Computed values

When tetragonal plutonium ditelluride (#129) is calculated with HSE06 hybrid DFT, the density of electronic states g(E) within roughly 0.4 eV on either side of the Fermi level is 0.246 states/eV per atom, the spin polarization near EF is 62.27 % and the highest spin moment of any atom is 4.912 μB. When CuAg4Al4 (I4/mmm) is calculated with DFT (PBEsol), the average volume per atom is 15.5 Å3/atom. We ran HSE06 hybrid DFT on a (110) film of MgYAuCu (with a thickness of about 7 Å) and found that its electron work function is 3.23 eV. When monoclinic Pt5Se2S2 (#7) is calculated with r2SCAN meta-GGA, the average distance from Se to its 4 nearest neighbors is 2.485 Å and the average distance from S to its 4 nearest neighbors is 2.420 Å. When CaNiO3 (I4/mcm) is calculated with HSEsol, the theoretical bandgap is 0.00 eV. When a (10-10)-oriented hexagonal Ni3In2 surface (#194) (9.0 Å thick layer) is calculated with HSE06 hybrid DFT, the density of electronic states g(E) within roughly 0.2 eV on either side of the Fermi level is 0.394 states/eV per atom. We ran r2SCAN meta-GGA on the point defect Ni_Pd in tetragonal Be12Pd (#139) (1 of 4 replaced) and found that its a is 7.237 Å, its c is 4.166 Å, its average distance from the impurity site to the 20 nearest atoms is 2.642 Å and its relative change in volume per atom is -0.885 %. We ran HSE06+BSE on a sheet of Nb3SBr7 (P3m1) (1 layer) and found that its lowest direct exciton binding energy is 1.149 eV. When the neutral point defect V_C (site 1 of 3) in monoclinic Zr8C4O3 (#12) (supercell size: 30 atoms) is calculated with HISS, the density of electronic states g(E) within roughly 0.4 eV on either side of the Fermi level is 0.318 states/eV per atom. When rhombohedral PdCo2RhO6 (#146) is calculated with vdW-DF2, the density of electronic states g(E) within roughly 0.4 eV on either side of the Fermi level is 0.467 states/eV per atom, the spin polarization near EF is 33.37 % and the highest spin moment of any atom is 0.367 μB. We ran PBEsol+DMFT on trigonal Ta5Mo (#164) and found that its theoretical bandgap is 0.00 eV. We ran r2SCAN meta-GGA on triclinic Sc3Ir6Al2Ga19 (#1) (intermediate defect pair) and found that its density of electronic states g(E) within roughly 0.4 eV on either side of the Fermi level is 0.398 states/eV per atom. When the (11-20) surface of Zr2S (P-3m1) (10.6 Å film) is calculated with r2SCAN meta-GGA, the electron work function is 3.28 eV. We ran r2SCAN meta-GGA on the neutral point defect V_Te in rhombohedral KAcSeTe (#160) (pure-element reservoirs, 28-atom supercell) and found that its E_form is 4.45 eV. When Li substituting for Al in chalcopyrite AgAlS2 (I-42d) (1 in 10) is calculated with r2SCAN meta-GGA, the ΔE_sub is 2.76 eV. When MgCd5Y3Ag3 (Imm2) is calculated with HSE06 hybrid DFT, the theoretical bandgap is 0.00 eV.